First-principles data

PBE gives a (100)-oriented monoclinic AlAu surface (space group P21/m) (d_slab = 6.4 Å) (remark: doubtful) a N(E) within ~0.2 eV of E_F of 0.378 states/eV per atom. PBE gives Pd a N(E) within ~0.2 eV of E_F of 2.249 states/eV per atom and a ⟨v_F⟩ of 2.744 10⁵ m/s. rVV10 gives the (001) surface of NiSi (space group Pmmn) (9.4 Å film) a N(E) within ~0.2 eV of E_F of 0.447 states/eV per atom. r2SCAN+rVV10 gives a (10-10)-oriented trigonal Al3Ni2Co surface (space group P-3m1) (d_slab = 10.5 Å) a N(E) within ~0.2 eV of E_F of 0.629 states/eV per atom.